Simulation summary

compound, functional, remark, segregation energy from the same defect in bulk IrAl (negative if bound) [eV]
diffusion of the substitutional Zr–V_Al complex along the [1-10]-axis Σ3 (112) symmetric tilt grain boundary of IrAl (CsCl type), GGA-PBEsol, not checked against measurements, -0.73